## GdBi2O4Cl (P4/mmm), -2% biaxial strain in the (001) plane
AM05+U results
largest spin moment on one atom: 6.857 μB

## monoclinic MnHgF6 (C2/m)
B3PW91 results
largest spin moment on one atom: 2.850 μB

## orthorhombic Np2KTe6 (Immm), ε_biax = +3% in the (001) plane, all other strains zero
vdW-DF2 results
remark: doubtful: the k-mesh, or the interpolation on it, may be too coarse
largest spin moment on one atom: 3.446 μB

## orthorhombic V2MgO5 (Cmcm), external pressure of 3 GPa
HSE06 results
largest spin moment on one atom: 1.026 μB